First-principles data

| formula | space group | system | theory | E_surf [J m-2] |
|---|---|---|---|---|
| monoclinic MnMoO4 | #12 | (22-1) slab | r2SCAN+U | 0.47 |
| monoclinic NiIrAsSe3 | #7 | (010) slab | r2SCAN meta-GGA | 0.58 |
| trigonal Ni2AlSi3 | #164 | (01-11) slab, nonmagnetic calculation | r2SCAN meta-GGA | 1.51 |
| triclinic DyYGaAlO6 | #2 | (010) slab | r2SCAN meta-GGA | 1.60 |